Simulation summary

A (110) slab of β-Ni₂P₂O₇ (14.9-Å-thick slab) was studied in vdW-DF-cx (remark: not the ground state), where its largest local spin magnetic moment μ_spin equals 1.631 Bohr magnetons. Within PBEsol, a (11-20) slab of MoBaF₆ (R-3m, rhombohedral) (3.7-Å-thick slab) is found to have a largest local spin magnetic moment μ_spin of 1.204 Bohr magnetons. CrKCs₂Br₆ (Fm-3m, cubic) was studied in r2SCAN, where its largest local spin magnetic moment μ_spin equals 2.949 Bohr magnetons. A (010) slab of Ga₂MnO₄ (C2/m, monoclinic) (7.5-Å-thick slab) was studied in PBEsol (remark: not the ground state), where its largest local spin magnetic moment μ_spin equals 4.220 Bohr magnetons. Within BEEF-vdW, Bi2CuO4 (P4/ncc) (remark: not the ground state) is found to have a largest local spin magnetic moment μ_spin of 0.539 Bohr magnetons. When it is measured, the ordered moment is 0.63 μB (for Cu, very low temperature). CuCsF₃ (P4/mbm, tetragonal) was studied in r2SCAN, where its largest local spin magnetic moment μ_spin equals 0.772 Bohr magnetons. A neutral O vacancy in FeLaCa₂O₆ (R-3, rhombohedral) (40-atom simulation cell) was studied in r2SCAN (remark: not the ground state), where its largest local spin magnetic moment μ_spin equals 3.138 Bohr magnetons. A neutral O vacancy in PbCoIrO₆ (P312, trigonal) (27-atom simulation cell) was studied in HISS, where its largest local spin magnetic moment μ_spin equals 1.292 Bohr magnetons.